| Compound | Space group | Theory | Remark | Mixing energy relative to TaGaOCl4 and TaGaOBr4 in the C2 structure [meV/atom] |
|---|---|---|---|---|
| Ta2Ga2O2BrCl7 | P1 | r2SCAN+rVV10 | doubtful: it includes the strain energy of another functional's geometry | 0.664 |